adatom of H on the S face on free-standing monolayer MoSSe (Janus 2H) / rev-vdW-DF2 (remark: such values missed their lab check) / ε(1+/0) − Ev: 1.08 eV / Ec − ε(1+/0): 0.53 eV / vacuum-referenced (+1/0) charge transition level: -4.78 eV / ε(0/1-) − Ev: 1.61 eV / Ec − ε(0/1-): 0.00 eV / vacuum-referenced (0/-1) charge transition level: -4.25 eV
single Mg adatom on suspended graphene with a tetravacancy made by removing one C atom and its three neighbours, each of its 6 edge atoms terminated by one H / HSE06+rVV10 on r²SCAN+rVV10 geometries (remark: the same calculation in r2SCAN+rVV10 missed its lab check) / binding energy at the global-minimum site with respect to the free atom, positive if bound: 0.39 eV / saddle-point energy for passing through, measured from the free-atom limit: 0.69 eV / energy change from an adatom on the pristine sheet to the most stable site: -0.22 eV / energy at the top of the pass-through path measured from the adatom state on the pristine monolayer: 0.86 eV
amorphous form of InGaZnO4, O atom (of a hydroxyl; neighbours Ga at 2.01 Å (which has 5 O), Zn at 2.01 Å (4 O), Zn at 2.10 Å (5 O); H at 0.971 Å; 0.97 Å from the defect) at interstitial H (charge +1; as a hydroxyl; nearest metals Ga at 2.4 Å, Zn at 2.4 Å, Zn at 2.5 Å, Zn at 2.8 Å and Ga at 2.9 Å), broadened by 1 eV, energy scale aligned to the experimental peak of ZnO / LAK with a full core hole on r²SCAN geometries (remark: such values missed their lab check; a learned potential made the glass) / O K-edge absorption onset at a cross section of 0.25 Mb: 534.03 eV / intensity-weighted mean energy of the O K-edge absorption (528–548 eV): 539.53 eV / position of the only O K-edge absorption peak: 536.6 eV
amorphous Ga-Zn oxide (Ga:Zn = 1:1), Ga atom (bonded to 4 O; to 5 O without the defect; 3.98 Å from the defect) at interstitial H (charge -1; as H on metal; nearest metals Zn at 1.7 Å, Zn at 1.9 Å, Zn at 2.3 Å, Zn at 2.8 Å and Zn at 3.0 Å) / DFT (r2SCAN) (remark: not checked against measurements; a learned potential made the glass; usually not the lowest form at this charge; includes a lasting rearrangement of the glass; without the cell's charged background, about 0.2 eV higher per unit of positive charge; with the core hole its sign may differ) / initial-state ΔBE(Ga 1s) vs. the Ga mean in the defect-free film: 0.15 eV / defect-induced initial-state shift in the Ga 1s binding energy of the same atom: 0.05 eV
Ga2Cl6 on hydroxylated α-cristobalite SiO2(101) with 4.9 Q3 silanols per nm², non-dissociative adsorption, θ = 0.61 nm⁻² / HSE06-D3//r²SCAN+rVV10 (remark: the same calculation in r2SCAN+rVV10 missed its lab check; partly dissociated, with a bond stretched by over 18%) / E_ads (negative for stable adsorption): -1.27 eV
intermetallic Zr4Al3 (space group P6/mmm, #191), interstitial Zr / DFT (r2SCAN) (remark: not checked against measurements; its lowest form is Zr on Al's site plus Al interstitial; a lower path may exist) / saddle-point volume minus initial-state volume for a basal-plane jump: -2.3 Å^3 / Vineyard attempt frequency in the basal plane: 2.1 THz / absolute value of the imaginary vibrational frequency at the transition state for diffusion within the basal plane: 1.8 THz
nickel disilicide (space group Fm-3m, #225), N atoms randomly occupying interstitial sites, concentration of 12.1 per 100 host sites, no thermal vibrations, isotropic average / PBEsol + Kubo-Greenwood (remark: not checked against measurements; not fully relaxed) / residual resistivity ρ0: 208 μΩ·cm / residual electrical resistivity normalized by defect concentration: 17 μΩ cm per % of sites
gas-phase reaction Zr(tBu)4 → Zr(tBu)3 + tBu / a collision-limit estimate on ωB97M-V//PBE0-D3(BJ) (remark: not checked against measurements) / common logarithm of an upper bound on the high-pressure-limit rate constant in s⁻¹ at 200 °C: -7.0 / common logarithm of an upper bound on the high-pressure-limit rate constant in s⁻¹ at 300 °C: -2.0 / common logarithm of an upper bound on the high-pressure-limit rate constant in s⁻¹ at 400 °C: 1.5
(110) facet of ZnF2, reaction Zn* + 2 F* + 2 Si(CH3)3(OCH3)(g) → Zn vacancy + Zn(OCH3)2(g) + 2 SiF(CH3)3(g) at a top Zn atom (originally bonded to 5 F), in-plane supercell area: 1.65 nm2 / RPBE//r²SCAN+rVV10 (remark: r2SCAN+rVV10 missed its lab check on which materials etch) / overall reaction energy per atom removed: 1.43 eV
gaseous WCp⁻, triplet, anion of: (cyclopentadienyl)tungsten / ωB97X-D3(BJ) (remark: a ground state's spin is unsure) / Hirshfeld charge on W: -0.42 e / Cp ligand charge (Hirshfeld): -0.57 e / Hirshfeld spin density on W: 1.81 / Hirshfeld spin population on the Cp ligand: 0.19
substitutional B at a site 2.2 Å below the Ta(110) surface / rev-vdW-DF2 (remark: this method missed its lab check on pure metals; a host atom moved far off its site) / formation energy of substitutional B at the Ta site relative to BH3(g) − 3/2 H2(g) and Ta(s): 0.07 eV / segregation energy relative to the equivalent site 4.6 Å below the surface (negative if this site is favored): -0.55 eV
Ru at the Σ13 (431)[-111] symmetric tilt grain boundary in bcc Mo, one segregated atom for every 1.01 nm² of boundary / DFT (r2SCAN) (remark: not checked against measurements) / solute energy at the most stable free-surface site on either side of the fracture, relative to substitutional solution in bulk Mo (negative = segregates): -0.85 eV